According to HSE, scheelite LuNbO4 (space group I41/a) has a calculated smallest direct gap of 5.576 eV. Measurements on AlN (phase not stated) find a band gap of 6.2 eV (extrapolated to 0 K, Varshni fit). At the HSE12 level, aluminum nitride (AlN) (space group R3m) shows a calculated band gap of 5.5 eV.